First-principles data

| Formula | Space group | System | Functional | Remark | Result |
|---|---|---|---|---|---|
| beta-Ga2O3 | C2/m, monoclinic | strontium dopant on a gallium site (Sr_Ga), on the 4i site with 6 O neighbours at a mean 2.00 Å | DD-RSH-CAM | a lower state may be missing; this method missed its lab check on levels | free-to-bound emission linewidth at room temperature (electron capture in charge state 0) 0.73 eV |
| polar orthorhombic (Pca21) ZrO2 with Be on 3.12% of the cation sites and compensating vacancies on 1.56% of the O sites | - | (111) film at -2% biaxial strain, one quasi-random Zr31BeO63 cell | r2SCAN+rVV10 | not checked against measurements | calculated Eg (counting any defect levels) 4.0 eV |
| ZnO | - | magnesium–vacancy complex (Mg_Zn–Vac_Zn), charge 0, spin 1, about C1 symmetry, nucleus: Zn with 4 O at 1.94 to 2.00 Å, 3.97 Å from the atom with the most spin | PBEsol on HSE06 geometries | the isotropic part lacks core polarization | isotropic hyperfine coupling constant of ⁶⁷Zn -7.78 MHz; ⁶⁷Zn dipolar hyperfine coupling T (A∥ = a_iso + 2T) -1.07 MHz |
| Ti(NH3)Br4(a) → TiBr4(a) + NH3(a), TiN(100), N/Ti termination | - | - | RPBE//rev-vdW-DF2 | this method puts whole depositions too far uphill | energy of reaction with all species adsorbed separately 0.11 eV |
| amorphous InGaZnO4 | - | O atom (bonded to 1 In, 1 Ga and 1 Zn; 3.18 Å from the defect) at an O vacancy holding one H (charge -1; as H on metal; the missing O was bonded to 2 In, 1 Ga and 1 Zn; nearest metals In at 1.6 Å, In at 2.0 Å, Zn at 2.2 Å, Ga at 3.3 Å and Ga at 3.4 Å) | r²SCAN | not checked against measurements; a learned potential made the glass; metals trap two of the electrons, and in HSE06 such forms are almost never as stable as charge +1; without the cell's charged background, about 0.2 eV higher per unit of positive charge; with the core hole its sign may differ | initial-state oxygen 1s core-electron binding energy minus its mean value in the film without defects -0.06 eV; initial-state O 1s core-level binding energy shift relative to the same atom in the defect-free structure 0.10 eV |
| gas-phase ion-pair formation e⁻ + LaCl2(OMe) → LaCl(OMe)⁺ + Cl⁻ + e⁻ | - | - | B2GP-PLYP-D3(BJ)//ωB97X-D3(BJ) | not checked against measurements | minimum energy thermochemically required for the reaction at 0 K 7.08 eV |
| rutile TiO2 | - | (101) film at 0% biaxial strain, space group P42/mnm | DD-PBE0 on r2SCAN+rVV10 geometries | not checked against measurements | calculated Eg 3.0 eV |
| the gas-phase dissociative ionization e⁻ + PdH(acac) → Pd(acac)⁺ + H + 2 e⁻ | - | acac: acetylacetonato | r2SCAN-D4//ωB97X-D3(BJ) | not checked against measurements | minimum energy thermochemically required for the reaction at 0 K 9.62 eV |